Crystal & Space group & System & Method & Remark & Result & observed \\
\hline
NiAu$_2$As$_2$ & P2$_1$/c & - & r²SCAN+rVV10 & - & density 11.72 g/cm3; energy relative to competing phases 75 meV per atom; cohesive energy (E$_{coh}$) 3.84 eV/atom; D(E$_F$) 0.29 per eV per atom & - \\
Zr$_7$Mn$_2$Ru$_2$AlO$_2$ (001) surface & Imm2 & - & r2SCAN meta-GGA & - & surface formation energy 1.99 J m⁻² & - \\
WB$_6$ & R$\bar{3}$m & - & r2SCAN meta-GGA & - & formation energy from the elements -0.09 eV/atom & - \\
anti-bixbyite Be$_3$P$_2$ & - & - & r2SCAN meta-GGA & - & density 2.23 g/cm3; energy relative to competing phases 28 meV per atom; cohesive energy (E$_{coh}$) 3.94 eV/atom & density 2.24 g/cm³ (cubic, 298 K) \\
Zr$_3$Os$_3$Si$_2$B & P$\bar{6}$2m & - & r2SCAN meta-GGA & - & density 11.19 g/cm3; cohesive energy (E$_{coh}$) 7.15 eV/atom; D(E$_F$) 0.38 per eV per atom & - \\
La$_2$ScSi & I4/mmm & - & r2SCAN meta-GGA & the magnetic order is undecided & total magnetic moment per atom 0.14 μB/atom & - \\
LaNi3Au2 & P6/mmm & - & DFT (PBEsol) & - & total magnetic moment per atom 0.00 μB/atom & - \\
ScRhP & Pnma & - & r2SCAN meta-GGA & - & total magnetic moment per atom 0.00 μB/atom & - \\
Ba$_2$BiGaO$_5$ & Pbcm & - & r²SCAN+U & - & theoretical minimum vertical gap between the valence and conduction bands 3.85 eV & - \\
LiCr2Re2F15 & P6322 & - & r²SCAN+U & - & V/N 12.4 Å³ per atom & - \\
Th$_{14}$Hf$_7$TiO$_{44}$ (50$\bar{1}$) surface & P1 & - & r2SCAN meta-GGA & - & surface formation energy 1.35 J m⁻² & - \\
TlTcO$_3$ & Pm$\bar{3}$m & j: 0.1, double counting: following, bands: pbesol, kelvin: 600 & PBEsol+DMFT at 600 K with J = 0.1 eV & - & magnetic-ion character at the poorer band edge in DMFT, set to 0 if gapless or if a wide band determines the gap 0.00 % & - \\